Computed values

## BiS2 in C2/m
HSE06+D3 results
volume: 24 Å³/atom

## Co2IrAl4 in R-3m
MACE-MPA-0 (machine-learned potential) results
volume: 14 Å³/atom

## C10H4Cl2N2S in P-1, at 3 gigapascals
rVV10 results
remark: doubtful
effective mass of electrons: 1.56 mₑ

## ZnAl4As4Te in R3m
r2SCAN results
effective mass of electrons: 0.35 mₑ

## ordered HfWS0.5Se3.5 in P3m1
rev-vdW-DF2 results
ρ: 8.204 g/cm³
mean nearest-neighbour distance: 2.587 Å
unit cell dimension a: 3.537 Å
mean W-site bond distance (CN = 6): 2.578 Å

## Co2ZrSi2 in I4/mmm
HSE12s results
near-Fermi-level density of states (DOS, window half-width ≈ 0.2 eV): 0.281 states/eV per atom

## AgAuCl4 in C2/m, +4.5% [001] uniaxial strain, lateral dimensions fixed
GW (G₀W₀@PBE) results
theoretical band gap: 2.8 eV

## HfPt2 in I4/mmm
PET-OMAD-S (machine-learned potential) results
volume: 17 Å³/atom

## Al3Te4 in C2/m, cell parameters taken from Sc3Te4
LDA results
near-Fermi-level density of states (DOS, window half-width ≈ 0.2 eV): 0.252 states/eV per atom

## MgV2O5 in Cmcm
r2SCAN results
remark: doubtful
hole conductivity effective mass (directional harmonic mean): 5.483 mₑ

## Sr2SnH8 in C2/m
LDA results
remark: doubtful: it includes the strain energy of another functional's geometry
formation energy per atom: -0.2 eV per atom

## NaAlSiO4 in I-4, I-4 ordering, 33% unlike pairs
SevenNet-l3i5 (machine-learned potential) results
formation energy per atom: -2.7 eV per atom
experiment: Na2Al2Si2O8 (phase not stated): formation enthalpy = -1006.2 kcal/mol (298 K, crystalline, not glass)

## Ga5Al2Sb7 in I-4m2, uniaxial strain ε = +2.4% along [001]
PBEsol results
volume: 29 Å³/atom

## C2N2S3 in Pnma, at 2 gigapascals
evGW0@r2SCAN results
theoretical direct band gap: 5.168 eV

## Y3BiO6 in R-3
r2SCAN+rVV10 results
remark: doubtful
hole conductivity effective mass (directional harmonic mean): 2.307 mₑ

## CoNiFe6 in Cmmm, shear strain of +6.75% between the [010] and [100] directions
HSE06 results
net spin moment: 2.5 μB/atom

## MnNi6Zn in P-6m2
MACE-MPA-0 (machine-learned potential) results
modulus of rigidity (Hill average): 65.21 GPa
Hill-averaged Young's modulus: 173.0 GPa
second-order elastic constant C11: 264.1 GPa
second-order elastic constant C12: 139.7 GPa
second-order elastic constant C13: 95.58 GPa
second-order elastic constant C33: 309.0 GPa

## Cd6STe5 in P3m1
PET-MAD-S 1.6 (machine-learned potential) results
B_0: 39 GPa

## Sc2CoSn in P4/mmm
LDA results
remark: doubtful
net spin moment: 0.0 μB/atom

## Ti4Mo3 in Cm, (010)-plane biaxial strain: -1%
PET-MAD-S 1.6 (machine-learned potential) results
volume: 16 Å³/atom

## ordered La4AsTe2Se0.5S0.5 in C2/m
HSE06 results
formation energy per atom: -2.0 eV per atom

## ordered Sn0.125Si0.875C in R3m, (0001)-plane biaxial strain: -1%
r2SCAN results
strain perpendicular to the (0001) plane: 0.208 %

## V2C in P-3m1
PBEsol results
near-Fermi-level density of states (DOS, window half-width ≈ 0.2 eV): 0.529 states/eV per atom
modulus of rigidity (Hill average): 98.86 GPa
Hill-averaged Young's modulus: 260.4 GPa
second-order elastic constant C11: 469.7 GPa
second-order elastic constant C12: 139.6 GPa
second-order elastic constant C13: 111.5 GPa

## Rh4PtSi2 in R-3m
vdW-DF3-opt1 results
volume: 14 Å³/atom